Calculated properties

We ran DFT-PBEsol on monoclinic Co2 F8 Ni1 Sr1 in P2/m (remark: not the ground state) and found that its bulk modulus is 67 GPa. In the lab, unstrained SnS2 (CdI2 type (C6), P-3m1) shows a smallest direct gap of 2.88 eV (direct transition, optical absorption). When 4H-SnS2 in P63mc (-1% uniaxial strain along [11-20]) is calculated with DD-r²SCANH, the calculated smallest direct gap is 2.808 eV and the median energy of the optical transitions is 6.917 eV.